HISS run on SrZnSeO₅ (C2/c, monoclinic) finished: volume per atom = 12.0 Å³ per atom
MS0 run on In₃BP₄ (P4̄m2, tetragonal) finished: volume per atom = 21.8 Å³ per atom
PBEsol run on Ga5PSb4 (Imm2) finished: volume per atom = 26.6 Å³ per atom
r2SCAN run on ZrAgGe2 (P4/nmm) finished: volume per atom = 18.1 Å³ per atom
r2SCAN-L run on Fe₃Ir (Pm3̄n, cubic) finished: volume per atom = 12.9 Å³ per atom
r2SCAN run on BaSrGa₂Si₂ (Pmm2, orthorhombic) finished: volume per atom = 25.4 Å³ per atom
PET-MAD-S 1.6 (machine-learned potential) run on A15 V3Ga (Pm-3n), -1.5% biaxial strain in the (001) plane finished: volume per atom = 13.4 Å³ per atom
OFR2 run on Ru₃Ir (Pmm2, orthorhombic) finished: volume per atom = 13.6 Å³ per atom